Computed values

Formula  Symmetry  Case  Theory  Median mean free path of heat carriers [nm]  Median group velocity vg of the heat carriers [km/s]  Median lifetime of heat-carrying phonons [ps]
cubic AgMgCr4Se8  F-43m  temperature: 600 K  r2SCAN  57  2.0  19
trigonal chromium heminitride (Cr2N)  P-31m  temperature: 300 K  r2SCAN  66  3.8  18
trigonal NiU2O6  P321  temperature: 300 K  r2SCAN+U  60  2.3  23
monoclinic Ni3PtO2(BO3)2  C2/m  temperature: 600 K  r2SCAN+U  32  3.3  8.8